DFT results

Ni2IrSc4 (R-3m), (0001) face, thickness t = 7.2 Å; HSE06; work function φ 2.76 eV
Ga5NiIr6, film, in (001) orientation,, ~13 Å slab cut parallel to the {110} planes of the cubic parent structure; HSE06; calculated electronic band gap 0.00 eV